r2SCAN+rVV10 run on Ca5In [P4/mmm], Mg dopant on an In site, site fraction 1/4 finished: density of states within about 0.4 eV of the Fermi energy = 0.894 states/eV per atom
r2SCAN+SOC run on AuSn3Sb2 [I4/mmm], Ge substituting for Sn (next to 4 Au and 2 Sb), 1 in 15 finished: density of states within about 0.4 eV of the Fermi energy = 0.432 states/eV per atom
r2SCAN+SOC run on WRu5Si4 [P4/mmm], Pd dopant on a Ru site (8-fold site), doped with 20% palladium (remark: doubtful) finished: density of states within about 0.4 eV of the Fermi energy = 0.343 states/eV per atom
DFT-PBEsol run on SrLa2P [Cm] finished: density of states within about 0.4 eV of the Fermi energy = 1.288 states/eV per atom